Calculated properties

single Au adatom on uncoated NiAl(110) / transition-state theory on RPBE with r2SCAN+rVV10's prefactor (remark: the same calculation in r2SCAN+rVV10 missed its lab check on barriers) / jump rate per path along the easiest diffusion direction at 25 °C: 1.3e+08 s⁻¹ / jump rate per path along the easiest diffusion direction at 100 °C: 7.9e+08 s⁻¹ / jump rate per path along the easiest diffusion direction at 250 °C: 6.5e+09 s⁻¹ / jump rate per path along the easiest diffusion direction at 400 °C: 2.1e+10 s⁻¹
single Ag adatom on uncoated MgO(100) / transition-state theory on rev-vdW-DF2 with r2SCAN+rVV10's prefactor (remark: the same calculation in r2SCAN+rVV10 missed its lab check on barriers; only a scale, as the barrier is under 3 kT) / jump rate per path along the easiest diffusion direction at 250 °C: 4.1e+10 s⁻¹ / jump rate per path along the easiest diffusion direction at 400 °C: 7.5e+10 s⁻¹